Computed values

When Hg3CdSe2Te2 [R3m] (on the lattice of Hg3ZnSe2Te2) is calculated with optPBE-vdW, the computed band gap is 0.00 eV.
We ran hybrid DFT (HSE06) on In2O7Ti2 [C2/m] and found that its computed band gap is 4.88 eV.
When Cu3Pd (Fm-3m) is measured, the band gap is 0 eV (a metal, no gap). We ran r²SCAN+rVV10 on Cu3Pd [I4/mmm] and found that its computed band gap is 0.00 eV.
We ran DFT (PBEsol) on Zr2Nb2CN [P2/m] (on the lattice of Zr2Mo2CN) and found that its computed band gap is 0.00 eV.
When MgS3Zn2 [Imm2] is calculated with DFT (r2SCAN), the computed band gap is 3.10 eV.
We ran MS1 on CHf2N5V4 [P3m1] and found that its computed band gap is 0.00 eV.
We ran HSE12s on Ca2STe [R3m] and found that its computed band gap is 2.11 eV.
We ran mBEEF on MgNiSc [Cmcm] and found that its computed band gap is 0.00 eV.